Simulation summary

When Au₄In₇Pd in P4̄3m is calculated with SevenNet-0 (machine-learned potential), the highest zone-centre vibration of the computed cell is 132.2 cm⁻¹.
We ran r2SCAN on Mg₂CuAl in Amm2 and found that its density is 3.309 g/cm³, its mean distance to the nearest neighbour is 2.663 Å, its lattice constant a is 4.307 Å, its lattice constant b is 3.100 Å, its lattice constant c is 10.46 Å and its mean distance from the Mg site to its 13 nearest neighbours is 2.995 Å.
When Ba2AgAsO6 in I4/m (on the lattice of Ba2AgSbO6) is calculated with HISS (remark: doubtful: the k-points may have missed a band edge, or a crossing of bands), the computed band gap is 2.07 eV.
We ran HSE06 on WNi₆Zn in P4/mmm (+1% biaxial strain in the (001) plane) and found that its density of states within about 0.2 eV of the Fermi level is 0.195 states/eV per atom, its energy relative to the unstrained cell is 2.059 meV/atom and its mean in-plane stress, positive in tension is 2.942 GPa.
We ran r2SCAN on Sr₂TlIO₆ in R3 and found that its computed band gap is 2.92 eV.
When ordered Zr₀.₅Ti₀.₅V₅ in C2/m is calculated with LDA, the density of states within about 0.4 eV of the Fermi level is 1.661 states/eV per atom.
We ran PBEsol on RhInSn in Ima2 and found that its density is 9.619 g/cm³, its mean distance to the nearest neighbour is 2.770 Å, its lattice constant a is 5.649 Å, its lattice constant b is 6.410 Å, its lattice constant c is 6.415 Å and its mean distance from Sn to its 15 nearest neighbours is 3.215 Å.
When mercurous nitrite in P2₁/c (at 6 GPa) is calculated with r²SCAN+D3(BJ), the longest distance from O to its first shell of neighbours is 1.274 Å and the change in volume is -21.93 %.
When SrLaAg2Si2 in P-3m1 is calculated with PBEsol, the lowest optical phonon at the zone centre (negative if imaginary) is 82.91 cm⁻¹, the resistivity from phonons at 300 K (in the basal plane) is 27.23 μΩ cm, the resistivity from phonons at 300 K (along c) is 258.7 μΩ cm, the electron-phonon coupling constant λ is 0.303 and the electrons' mean free path at 300 K is 7.140 nm.
When ordered Mg₀.₂₅Hg₀.₂₅Zn₀.₅Te in P4̄m2 (on the lattice of CdHgZn2Te4) is calculated with HSE06, the computed smallest direct gap is 1.547 eV.
We ran PET-OMat-S+D3(BJ) (machine-learned potential) on gallium(II) sulfide in R3̄m (+0.75% shear strain between [11-20] and [0001]) and found that its lowest optical phonon at the zone centre (negative if imaginary) is 64.91 cm⁻¹.
When Ca3Al2Te6 in R3 (-1% biaxial strain in the (0001) plane) is calculated with DD-RSH-CAM, the computed band gap is 1.88 eV.